{"compound": "delta-hafnium(III) nitride", "method": "optB88-vdW", "density of states within about 0.2 eV of the Fermi energy [states/eV per atom]": 0.309, "mean magnitude of the group velocity on the Fermi surface [10⁵ m/s]": 10.85}